First-principles data

When the vacancy–Ca complex (v_O–Ca_Hf) in monoclinic HfO2 (charge +1, spin 1/2, on the O site with 3 Hf at a mean 2.08 Å, about C1 symmetry, nucleus: Ca with 6 O at 2.20 to 2.32 Å, part of the defect, 2.26 Å from the atom with the most spin) is calculated with hybrid DFT (HSE06) (remark: this charge is never the stable one), the ⁴³Ca nuclear quadrupole coupling constant is -6.33 MHz, the asymmetry of the EFG tensor is 0.48, the net unpaired spin inside the atomic Voronoi polyhedron is 0.000 electrons, the l = 0 projected spin population in the atom's PAW sphere is -0.001 electrons and the Nd↑ − Nd↓ in the atom's PAW sphere is -0.001 electrons.
When the Zr–Ca complex (Zr_Al–Ca_Al) in α-Al2O3 [#167] (charge -1, spin 1/2, about C3 symmetry, nucleus: Ca with 6 O at 2.09 to 2.29 Å, part of the defect, 2.84 Å from the atom with the most spin) is calculated with PBEsol on HSE06 geometries, the ⁴³Ca nuclear quadrupole coupling constant is -4.22 MHz and the net unpaired spin inside the atomic Voronoi polyhedron is 0.068 electrons.
We ran PBEsol on HSE06 geometries on the Zr–Ca complex (Zr_Ga–Ca_Ga) in beta-Ga2O3 (charge +1, spin 1/2, on the Ga site with 6 O at a mean 2.00 Å and the Ga site with 6 O at a mean 2.00 Å, about C1 symmetry, nucleus: Ca with 6 O at 2.15 to 2.31 Å, part of the defect, 2.29 Å from the atom with the most spin) and found that its ⁴³Ca nuclear quadrupole coupling constant is -2.81 MHz and its net unpaired spin inside the atomic Voronoi polyhedron is -0.002 electrons.